DFT results

Formula & Symmetry & System & Theory & Result \\
\hline
CuPb4S2Te3 & I4mm & - & WC & N(E) within ~0.2 eV of EF 0.377 states/eV per atom \\
CoHfNbSi2 & C2/m & biaxially strained by +3% in the (010) plane & r2SCAN & N(E) within ~0.2 eV of EF 0.569 states/eV per atom; strain energy Es 23.68 meV per atom; average in-plane stress (tensile positive) 8.014 GPa \\
BaCuTe2 & P4/nmm & +1% biaxial strain in the (001) plane & r2SCAN & N(E) within ~0.2 eV of EF 0.251 states/eV per atom; strain energy Es 1.770 meV per atom; average in-plane stress (tensile positive) 0.830 GPa \\
CsSe2Sm & R-3m & - & SCAN+rVV10 & N(E) within ~0.2 eV of EF 0.576 states/eV per atom; average Fermi velocity 0.856 10⁵ m/s; electron spin polarization in an energy window around EF 99.99 %; maximum atom-resolved spin moment 5.096 μ_B \\